Computed values

Task: estimate the transition-state theory on r2SCAN+rVV10 result for the reaction SiMe3(NMe2) → SiMe3* + NMe2* (opening one of the surface's Si-O bonds; SiMe3(NMe2) = (dimethylamino)trimethylsilane) on amorphous SiO2 functionalized with 4.1 Si-CH3 groups per square nanometer (1.45 nm² cell, gas at 10 Pa) (remark: this method missed its lab check on sticking probabilities; a higher saddle may lie on the way; an unconfirmed saddle; may include the release of crowding strain; one patch of a glass that a learned potential made; the slab may have a lower form; with estimated vibrations).
Answer: Arrhenius E_a of the reaction from the adsorbed state at 250 °C 1.58 eV, log10(A / s⁻¹) for the reaction from the adsorbed state at 250 °C 10.9, log10 of the rate constant from the adsorbed state in s⁻¹ at 250 °C -4.3, log10(k_−1/s⁻¹) for the reverse step at 250 °C 12.2 and log10 of the forward rate per site in s⁻¹ at 250 °C, ignoring the reverse reaction -12.4

Q: What does transition-state theory on optB88-vdW//r2SCAN+rVV10 give for the reaction N-H* + HfCp(NMe2)3 → N-Hf(C5H5)(NMe2)2* + HNMe2 (HfCp(NMe2)3 = (cyclopentadienyl)tris(dimethylamido)hafnium) at a full inhibitor layer of benzotriazole (bound by benzotriazole + NH2* → C6H4N3* + NH3; 3.4 per nm²), less one molecule per cell, on amorphous Si3N4 with 4.3 NH2 and 4.3 NH per nm² (1.16 nm² cell, gas at 10 Pa) (remark: not checked against measurements; its edge-sharing tetrahedra may be unusually reactive; one patch of a glass that a learned potential made; the slab has a lower form; with estimated vibrations)?
A: The Arrhenius E_a of the reaction from the adsorbed state at 250 °C is 1.64 eV, the log10 of the rate constant from the adsorbed state in s⁻¹ at 250 °C is -6.9, the log10(k_−1/s⁻¹) for the reverse step at 250 °C is 10.5 and the lg of the reactive collision probability at the surface at 250 °C is -15.1.

Q: What does transition-state theory on optB88-vdW//r2SCAN+rVV10 give for the reaction [C4H10O3P]H* + HfCp2Me2 → [C4H10O3P]Hf(C5H5)2Me* + CH4 (HfCp2Me2 = bis(cyclopentadienyl)dimethylhafnium) at a full inhibitor layer of butylphosphonic acid (bound by BuPO3H2 → PC4H10O3* + ½ H2; 5.4 per nm²) on clean W(110) (1.48 nm² cell, gas at 10 Pa) (remark: not checked against measurements; from a constrained structure, not a true saddle; with estimated vibrations)?
A: The Arrhenius E_a of the reaction from the adsorbed state at 250 °C is 4.81 eV, the log10 of the rate constant from the adsorbed state in s⁻¹ at 250 °C is -36.3 and the lg of the reactive collision probability at the surface at 250 °C is -47.7.

Task: estimate the transition-state theory on rev-vdW-DF2//r2SCAN+rVV10 result for the reaction Ru(tmm)(CO)3 → Ru(tmm)(CO)2* + CO* (Ru(tmm)(CO)3 = tricarbonyl(trimethylenemethane)ruthenium) at a full inhibitor layer of 3-hexyne (bound by hexyne → C6H9* + ½ H2; 3.2 per nm²), less one molecule per cell, on bare Ru(0001) (1.57 nm² cell, gas at 10 Pa) (remark: not checked against measurements; from a constrained structure, not a true saddle; the inhibitors move aside, over an unknown barrier; the top may be a constrained point on the way into the layer; with estimated vibrations).
Answer: Arrhenius E_a of the reaction from the adsorbed state at 250 °C 1.43 eV, log10 of the rate constant from the adsorbed state in s⁻¹ at 250 °C -0.9, log10(k_−1/s⁻¹) for the reverse step at 250 °C -14.1 and lg of the reactive collision probability at the surface at 250 °C -15.8